Simulation summary

crystal & case & functional & remark & result \\
\hline
Zn$_{2}$SnO$_{4}$ (P$_{4122}$) with 6.25% of the Zn sites occupied by In (1.5×10²¹ cm⁻³) & periodic array of neutral dopants, site beside 6 O, at the undoped r2SCAN lattice, a competing form, moved to the site beside 4 O, site symmetry 2 & r2SCAN & not checked against measurements & energy relative to the preferred form with site symmetry 2 0.04 eV; mean radius R$_{1}$ of the first coordination shell of In 2.065 Å; distance from In to its closest neighboring atom 2.051 Å; largest distance from In to a nearest neighbor 2.079 Å; In off-centering distance 0.00 Å \\
In$_{2}$O$_{3}$ (Ia-3) doped with hafnium to 4.8×10²⁰ cm⁻³ (1.56% of the indium sites) & periodic array of neutral dopants, site beside 6 O, at the undoped r2SCAN lattice, a competing form, moved to the site beside 6 O, site symmetry -3 & r2SCAN & not checked against measurements & energy relative to the preferred form with site symmetry 2 0.15 eV; mean radius R$_{1}$ of the first coordination shell of Hf 2.093 Å; Hf off-centering distance 0.00 Å \\
Zn$_{2}$SnO$_{4}$ (P$_{4122}$) with 6.25% of the Zn sites occupied by W (1.5×10²¹ cm⁻³) & periodic array of neutral dopants, site beside 6 O, at the undoped r2SCAN lattice, second-lowest competing form, site symmetry 2 & r2SCAN & not checked against measurements & energy relative to the preferred form with site symmetry 2 1.25 eV; mean radius R$_{1}$ of the first coordination shell of W 2.058 Å; distance from W to its closest neighboring atom 1.995 Å; largest distance from W to a nearest neighbor 2.134 Å; W off-centering distance 0.05 Å \\